Simulation summary

reaction Mo(C6H6)2* → Mo(cyclo[CCHCHCHCHCH])(C6H6)* + H* on Mo(110) precovered with 11.4 O per nm², 1.75 nm² surface supercell; r2SCAN+rVV10//rev-vdW-DF2 (remark: the same calculation in rev-vdW-DF2 missed its lab check on clean surfaces' barriers; the layer has a lower arrangement that the search missed; the barrier may be too high, as the path starts above the reactants' lowest state; the layer rearranges into a higher form than its reference, and a lower one may exist); apparent activation energy relative to the gas-phase reactant: -0.89 eV